Simulation summary

| Crystal | Space group | System | Theory | Result |
|---|---|---|---|---|
| orthorhombic perovskite magnesium metagermanate | - | +1.5% [001] uniaxial strain | mBJ | directional harmonic mean hole mass ⟨1/m_h*⟩⁻¹ 1.764 m_e |
| TiNiAl4 | Amm2 | - | PBEsol | a-axis lattice constant 3.820 Å; lattice parameter b 3.922 Å; unit-cell edge length c 11.50 Å; ρ_calc 4.134 g/cc; average nearest-neighbour interatomic distance 2.579 Å; min. Ti–1NN distance 2.716 Å |